Relaxed structures from a DFT study of a recoiling Al atom in AlAs (F-43m); bonded to 4 As, 144-atom cell at 0 K, 46° from pointing at a bonded neighbour, on a line that passes 1.1 Å from the As atom 4.6 Å ahead

They can include metastable forms, forms that only their symmetry keeps from distorting, and reference structures, such as a clean host or a free molecule. Many lattices were held, and may come from another functional. Learned potentials proposed many of the starting structures, and made any amorphous part.

A supercell after a recoil (72 Al and 72 As atoms), relaxed in r2SCAN:
144
Lattice="11.3525 -8.5144 -8.5144 11.3525 -8.5144 8.5144 -11.3525 -8.5144 8.5144" pbc="T T T"
Al 8.576 -8.419 -5.792
Al 11.352 -11.244 -5.538
As 7.142 -9.864 -4.315
As 15.458 -12.622 -4.1
As 12.882 -10.089 -4.056
As 9.851 -12.545 -4.028
Al 5.895 -8.042 -3.192
Al 16.943 -14.077 -2.894
Al 5.643 -14.211 -2.763
Al 11.337 -14.043 -2.7
Al 5.551 -10.943 -2.58
Al 8.618 -10.924 -2.441
As 12.877 -12.581 -1.534
As 7.274 -6.911 -1.467
As 4.19 -15.573 -1.362
As 9.86 -15.544 -1.385
As 15.573 -15.518 -1.403
As 7.002 -12.648 -1.357
As 4.209 -4.239 -1.368
As 5.319 -9.022 -1.105
As 3.458 -10.653 -0.899
Al 8.425 -8.811 -0.289
Al -0.027 -17.003 0.022
Al 11.28 -16.974 0.043
Al 16.964 -16.96 -0.012
Al 14.098 -14.077 -0.031
Al 5.652 -5.683 0.009
Al 5.587 -17.021 0.082
Al 2.759 -14.185 0.072
Al 8.479 -14.203 0.105
Al 2.67 -8.507 0.142
Al -0.02 -5.633 0.095
Al 2.792 -2.824 0.095
Al 11.651 -11.699 0.261
Al 5.553 -11.433 0.308
As 9.856 -18.406 1.443
As 15.541 -18.392 1.417
As 12.721 -15.552 1.43
As 18.382 -15.558 1.434
As 15.569 -12.676 1.39
As 12.75 -9.894 1.448
As -1.418 -1.422 1.423
As 4.209 -18.441 1.508
As 1.382 -15.619 1.479
As 7.011 -15.577 1.483
As -1.497 -12.738 1.465
As 9.846 -12.735 1.503
As 7.097 -9.96 1.518
As 4.195 -7.088 1.452
As -1.481 -6.992 1.534
As 1.37 -4.221 1.525
As 4.151 -12.88 1.641
As 1.249 -9.897 1.582
Al 11.24 -19.859 2.844
Al 14.115 -16.99 2.825
Al -0.02 -14.134 2.831
Al 16.972 -14.061 2.788
Al 11.276 -8.508 2.822
Al 5.583 -19.939 2.943
Al 8.442 -17.017 2.897
Al 11.308 -14.192 2.902
Al -2.887 -11.277 2.879
Al 2.748 -11.319 2.939
Al 14.176 -11.322 2.876
Al 5.638 -8.486 2.876
Al 2.737 -17.085 2.965
Al 5.608 -14.252 3.01
Al 8.475 -11.326 2.983
Al -0.101 -8.417 2.982
Al 2.877 -5.578 2.961
Al -2.847 -5.52 3.001
As 12.663 -18.402 4.237
As 15.49 -15.45 4.151
As 15.632 -21.172 4.322
As 7.022 -18.429 4.293
As 9.869 -15.586 4.306
As -1.465 -15.547 4.259
As 1.353 -12.755 4.339
As 7.039 -12.765 4.347
As -4.308 -12.705 4.277
As 12.724 -12.735 4.292
As 4.195 -9.885 4.305
As 9.921 -9.9 4.333
As 7.047 -7.074 4.29
As -4.29 -7.037 4.305
As 1.349 -6.986 4.33
As 4.199 -15.667 4.375
As -1.501 -9.882 4.352
Al 0.306 -16.803 5.334
Al 13.828 -20.023 5.598
Al 8.443 -19.852 5.689
Al 11.278 -17.003 5.735
Al 2.802 -14.188 5.732
Al 14.132 -14.142 5.732
Al -2.746 -13.99 5.654
Al -5.735 -11.321 5.729
Al -0.014 -11.264 5.73
Al 5.596 -11.327 5.722
Al 11.331 -11.322 5.74
Al 8.428 -8.513 5.701
Al 2.791 -8.41 5.712
Al 5.59 -17.097 5.826
Al 8.474 -14.166 5.755
Al -2.92 -8.476 5.761
As 4.111 -18.562 7.01
As 9.828 -24.155 7.145
As 12.554 -21.409 7.147
As 7.031 -21.242 7.122
As 9.86 -18.413 7.14
As 7.055 -15.587 7.143
As 12.726 -15.599 7.139
As 9.917 -12.752 7.15
As 7.023 -9.922 7.135
As 12.761 -9.911 7.144
As 1.389 -9.844 7.138
As 1.382 -15.62 7.158
As 4.198 -12.751 7.153
As -1.392 -12.663 7.163
As -4.34 -9.898 7.16
Al 8.447 -22.65 8.518
Al 5.602 -19.731 8.474
Al 2.905 -17.1 8.468
Al -0.082 -14.226 8.539
Al 2.762 -11.323 8.532
Al 8.481 -11.321 8.533
Al 11.257 -19.824 8.571
Al 8.475 -16.951 8.598
Al 5.641 -14.174 8.556
Al -2.912 -11.327 8.559
As -1.532 -15.77 9.798
As 7.059 -18.399 9.973
As 4.207 -15.581 9.975
As -4.313 -12.768 9.954
As 1.34 -12.752 9.956
As 7.078 -12.749 9.971
Al -2.902 -14.271 11.283
Al 2.743 -14.197 11.335
Al 5.663 -11.27 11.261
Al 5.647 -16.986 11.39
As -1.515 -12.8 12.746
As 4.224 -18.403 12.814
As 1.352 -15.592 12.79
Al 2.787 -17.003 14.22
Al -0.173 -14.258 14.186
